{"compound": "the reaction HCHO* → CH2* + O* on Al-terminated NiAl(100)", "method": "rev-vdW-DF2", "transition-state C–O bond length for the bond being broken [Å]": 2.17, "ν_imag of the transition state (magnitude, slab frozen) [cm⁻¹]": 319, "net charge on the adsorbate at the saddle point (Bader partitioning) [e]": -2.10, "zero-point energy contribution to the forward activation barrier [eV]": -0.09}